conversion of surface-bound H<sub>2</sub> to 2 H adatoms on the Ir(111) facet with an EtCp surface density of 2.5 per nm², simulation cell of 1.61 nm² in the surface plane
functional: RPBE//rev-vdW-DF2
remark: not checked against measurements; it may split as it lands
reaction energy (each species adsorbed separately): -0.55 eV

rock salt TaC [Fm-3m, no. 225]
functional: r²SCAN + Boltzmann transport with electron-phonon scattering
remark: this method missed its lab check; the phonons aren't converged
phonon-limited resistivity at 295 K: 20.9 μΩ cm
electron mean free path at 295 K, as ρλ over the phonon-limited resistivity: 3.34 nm

silicon-doped Hf<sub>0.5</sub>Zr<sub>0.5</sub>O<sub>2</sub>, orthorhombic, space group Pbcn (No. 60), 12.5% cation-site doping, relaxed lattice parameters and positions (zero stress), one Hf<sub>14</sub>Zr<sub>14</sub>Si<sub>4</sub>O<sub>64</sub> SQS, no configurational averaging
functional: HSE06 on r²SCAN+rVV10 geometries
remark: not checked against measurements
computed band gap (counting any defect levels): 5.75 eV

gas-phase reaction VO(NH2)3 → VO(NH2)2 + NH2
functional: PBE0-D3(BJ)
V-N distance to the leaving ligand in the reactant: 1.840 Å
total Wiberg-Mayer bond order to the leaving ligand: 1.02
relaxed force constant of the bond that breaks: 350 N/m
Bader charge on the leaving ligand in the reactant: -0.45 e
electronic dissociation energy to unrelaxed fragments: 354 kJ/mol